Calculated properties

AlGa3P2AsSb (space group Pmm2, #25) was studied in PBEsol, where its shear modulus (Hill average) equals 42.29 GPa, its Young's modulus (Hill average) equals 106.0 GPa, its highest zone-centre vibration of the computed cell equals 397.8 cm⁻¹, its energy of mixing from Ga4P2AsSb and Al4P2AsSb in the Pmm2 structure equals -6.354 meV/atom, its Poisson's ratio (Hill average) equals 0.253 and its Vickers hardness (empirical estimate) equals 6.385 GPa.